formula & symmetry & functional & average volume per atom [Å^3/atom] \\
\hline
Ir3NiY2 & R-3m, #166 & r2SCAN meta-GGA & 17 \\